Simulation summary

At the DFT-r2SCAN level, RbBO2 [R-3c] shows a cohesive energy of 5.60 eV per atom. According to DFT-r2SCAN, NaBaP3O9 [P212121] has a cohesive energy of 5.40 eV per atom. According to r²SCAN+rVV10, Ni2VGa [Fm-3m] has a cohesive energy of 4.76 eV per atom. According to DFT-r2SCAN, Cs3Cu2I5 [Pnma] has a cohesive energy of 2.79 eV per atom. At the DFT-r2SCAN level, manganese tetraboride [P21/c] shows a cohesive energy of 5.83 eV per atom. According to r²SCAN+rVV10, CaPtO3 [Cmcm] has a cohesive energy of 5.23 eV per atom. At the DFT-r2SCAN level, CsLiSO4 [Pnma] shows a cohesive energy of 4.43 eV per atom. At the DFT-r2SCAN level, trippkeite copper(II) metaarsenite shows a cohesive energy of 4.13 eV per atom.